Computed values

Calculations on monoclinic SnGeO2 in Cm with rev-vdW-DF2 yield a formation energy of -1.26 eV/atom.

With SevenNet-l3i5 (machine-learned potential), we obtain for tetragonal LiInO2 (lithium indium oxide) in P4/mmm a formation energy of -1.34 eV/atom.

With r2SCAN+rVV10, we obtain for monoclinic SnGeSiO6 in P2 (remark: doubtful: it includes the strain energy of another functional's geometry) a formation energy of -2.07 eV/atom.

With PBE, we obtain for orthorhombic Al4PAsSb2 in Ama2 (remark: doubtful: it includes the strain energy of another functional's geometry) a formation energy of -0.32 eV/atom.

Calculations on tetragonal Na2KAsO4 in I-42m with PBEsol yield a formation energy of -1.75 eV/atom.

Calculations on orthorhombic PdCo5Ge2Si in Amm2 with r2SCAN (remark: doubtful: it includes the strain energy of another functional's geometry) yield a formation energy of -0.15 eV/atom.

Experimentally, CdSe (α (hexagonal), P63mc) has a formation enthalpy of -136 kJ/mol (298 K). With PET-OMat-S (machine-learned potential), we obtain for CdSe in Fm-3m (remark: doubtful: it includes the strain energy of another functional's geometry) a formation energy of -0.48 eV/atom.

Calculations on orthorhombic SnCaHf2O6 (tin calcium hafnium oxide) in Amm2 with LDA yield a formation energy of -3.29 eV/atom.

Calculations on MgCd2S2Se in P3m1 with r2SCAN (remark: doubtful: it includes the strain energy of another functional's geometry) yield a formation energy of -1.03 eV/atom.

Calculations on Hg4PTe2Br in Pmm2 with PBEsol yield a formation energy of -0.18 eV/atom.

Calculations on trigonal TaSi4C5 in P3m1 with r2SCAN+rVV10 (remark: doubtful: it includes the strain energy of another functional's geometry) yield a formation energy of -0.18 eV/atom.

With LDA, we obtain for trigonal SnSi5 (tin silicide) in P3m1 a formation energy of 0.10 eV/atom.

Calculations on rhombohedral KPt2S3 (potassium platinum sulfide) in R-3m with MACE-MPA-0 (machine-learned potential) yield a formation energy of -0.69 eV/atom.

Calculations on orthorhombic Er3FeGe3 (erbium iron germanide) in Cmcm with PBE yield a formation energy of -0.66 eV/atom.

With PBE, we obtain for AgFeS2O8 in C2/m (remark: doubtful: it includes the strain energy of another functional's geometry) a formation energy of -1.10 eV/atom.

Calculations on tetragonal Ba2SnTiO6 (barium tin titanium oxide) in P4/mmm with PBEsol (remark: doubtful: it includes the strain energy of another functional's geometry) yield a formation energy of -2.73 eV/atom.

With revPBE, we obtain for monoclinic TaNbC2 (tantalum niobium carbide) in Cm (remark: doubtful: it includes the strain energy of another functional's geometry) a formation energy of -0.63 eV/atom.

Calculations on tetragonal Ru-Tl compound RuTl3 in P4_2/mnm with PET-OMat-S (machine-learned potential) yield a formation energy of 0.23 eV/atom.

Calculations on rhombohedral MoTiCN in R3m with PBEsol yield a formation energy of -0.87 eV/atom.

With r2SCAN, we obtain for tetragonal YInN2 (yttrium indium nitride) in P4/mmm a formation energy of -0.91 eV/atom.

Calculations on monoclinic NbPtTe4 (niobium platinum telluride) in P2/m with PBE+D3(BJ) yield a formation energy of -0.24 eV/atom.

Calculations on Ga3AlO6 in R-3 with PBEsol yield a formation energy of -2.22 eV/atom.

Calculations on tetragonal Cs2BaPbCl6 (cesium barium lead chloride) in P4/mmm with PBE yield a formation energy of -1.94 eV/atom.

With PBEsol, we obtain for tetragonal Hf3Si5C8 in P-4 (remark: doubtful: it includes the strain energy of another functional's geometry) a formation energy of -0.03 eV/atom.

Calculations on tetragonal Pb2SnZrO6 (lead tin zirconium oxide) in P4/mmm with rSCAN (remark: doubtful: it includes the strain energy of another functional's geometry) yield a formation energy of -2.17 eV/atom.

With PBE, we obtain for monoclinic RbKLa2Te4 (rubidium potassium lanthanum telluride) in C2/m a formation energy of -1.49 eV/atom.

In experiments on GaS (P63/mmc), the formation enthalpy is -209.3 kJ/mol (298 K). With LDA, we obtain for rhombohedral GaS (gallium sulfide) in R3m (remark: doubtful: it includes the strain energy of another functional's geometry) a formation energy of -0.73 eV/atom.

With PBE, we obtain for hexagonal Li8SnO6 (lithium tin oxide) in P6_3cm (remark: doubtful: it includes the strain energy of another functional's geometry) a formation energy of -1.80 eV/atom.

With LDA, we obtain for trigonal Mg4SSeTe2 in P3m1 a formation energy of -1.08 eV/atom.

In experiments on In2O3 (R-3c), the formation enthalpy is -925.92 kJ/mol (α, 298 K). Calculations on corundum-type In2O3 in R-3c with PBEsol (remark: doubtful: it includes the strain energy of another functional's geometry) yield a formation energy of -1.66 eV/atom.

With MACE-MPA-0+D3(BJ) (machine-learned potential), we obtain for La2ZnPbO6 in P4/mmm a formation energy of -2.22 eV/atom.

Calculations on orthorhombic Pb3ZrTi2O9 (lead zirconium titanium oxide) in Cmmm with SevenNet-l3i5+D3(BJ) (machine-learned potential) yield a formation energy of -2.37 eV/atom.